* manganese iridium germanide MnIr2Ge [#225]: PET-OMat-S (machine-learned potential) heat of formation -0.17 eV per atom
* cubic perovskite AgNiF3 [Pm-3m]: DFT-PBEsol heat of formation -1.32 eV per atom
* Fe-Ir-Ni-Ga compound FeIrNiGa [#216]: r2SCAN+rVV10 heat of formation -0.29 eV per atom
* Fe-Mn-Pt-Ni compound FeMnPt4Ni4 [#99]: DFT-HSE06 (remark: not the ground state) heat of formation -0.39 eV per atom
* barium europium antimonide Ba2EuSb2 [#164]: DFT-HSE06 (remark: doubtful: it includes the strain energy of another functional's geometry) heat of formation -1.14 eV per atom
* Bi2Te3-type indium(III) telluride [#166]: DFT (LDA) (remark: doubtful: it includes the strain energy of another functional's geometry) heat of formation -0.23 eV per atom; vs lab value: In2Te3 (F-43m): formation enthalpy = -192 kJ/mol
* zinc gallium tin nitride ZnGa2SnN4 [#6]: PET-OMAD-S (machine-learned potential) heat of formation -0.30 eV per atom
* gold antimonide AuSb [#11]: RPA@r2SCAN (remark: doubtful: it includes the strain energy of another functional's geometry) heat of formation 0.03 eV per atom
* Ge3SSe3Te2 [#156]: r2SCAN-L (remark: doubtful: it includes the strain energy of another functional's geometry) heat of formation -0.04 eV per atom
* Pu4As3P [Pm-3m]: DFT-PBEsol heat of formation -1.18 eV per atom
* HfSe4Te [#10]: RPA@r2SCAN heat of formation -0.71 eV per atom
* barium lead uranium oxide Ba2PbUO6 [#225]: DFT-HSE06 heat of formation -2.70 eV per atom